Calculated properties

formula & space group & case & functional & remark & surface energy [J/m2] \\
\hline
orthorhombic Sc$_{7}$Rh$_{2}$Se$_{2}$ & Imm2 & (010)-oriented surface, thickness t = 7.0 Å & HSE06 & doubtful: it includes the strain energy of another functional's geometry & 1.87 \\
AcHO2 & P21 & (100) surface, 17.0 Å film & optB86b-vdW & doubtful: it includes the strain energy of another functional's geometry & 0.68 \\
cubic La$_{2}$IrPd & Fm$\bar{3}$m & (110)-oriented surface, thickness t = 10.1 Å & HSE06 & doubtful: it includes the strain energy of another functional's geometry & 0.75 \\
trigonal SrMgAg$_{2}$In$_{2}$ & P$\bar{3}$m1 & (10$\bar{1}$0)-oriented surface, thickness t = 12.3 Å & PBEsol & - & 0.99 \\
B2 CaPd & - & (110)-oriented surface, thickness t = 7.4 Å & HSE06 & doubtful: it includes the strain energy of another functional's geometry & 0.74 \\
orthorhombic YbBr$_{2}$ & Pnnm & (001)-oriented surface, thickness t = 10.6 Å & HSE06 & - & 0.38 \\
tetragonal Mg$_{2}$TiAu$_{3}$ & P4/mmm & (101)-oriented surface, thickness t = 12.0 Å & r2SCAN & - & 1.29 \\
HfCoSi & P4/nmm & (100) surface, 7.4 Å film & r2SCAN & - & 2.61 \\
orthorhombic Ti$_{4}$Ni$_{2}$P$_{3}$ & Amm2 & (010)-oriented surface, thickness t = 5.4 Å & HSE06 & doubtful: it includes the strain energy of another functional's geometry & 2.42 \\
rhombohedral Co$_{4}$NiCu$_{2}$ & R3m & (11$\bar{2}$0)-oriented surface, thickness t = 4.9 Å & r2SCAN+rVV10 & doubtful: it includes the strain energy of another functional's geometry & 2.63 \\
monoclinic Pb$_{2}$SeTe & P2/m & (110)-oriented surface, thickness t = 11.5 Å & revTPSS & doubtful: it includes the strain energy of another functional's geometry & 0.39 \\
tetragonal U$_{3}$Si & I4/mcm & (101)-oriented surface, thickness t = 7.3 Å & LDA & doubtful: it includes the strain energy of another functional's geometry & 2.07 \\